DFT results

[MACE-MPA-0 (machine-learned potential)] alpha-quartz germanium(IV) oxide: ΔE relative to Pbcn = -40.85 meV/atom
[WC] aluminum orthotantalate (AlTaO4) in I41md (remark: doubtful: it includes the strain energy of another functional's geometry): ΔE relative to Pbcn = 37.49 meV/atom
[SevenNet-0 (machine-learned potential)] diindium trioxide (In2O3) in Pnma: ΔE relative to Pbcn = 159.6 meV/atom
[RPBE] bridgmanite (MgSiO3) in Pnma (remark: doubtful: it includes the strain energy of another functional's geometry): ΔE relative to Pbcn = 266.5 meV/atom
[LDA] fluorite zirconium(IV) oxide (remark: doubtful: it includes the strain energy of another functional's geometry): ΔE relative to Pbcn = -80.36 meV/atom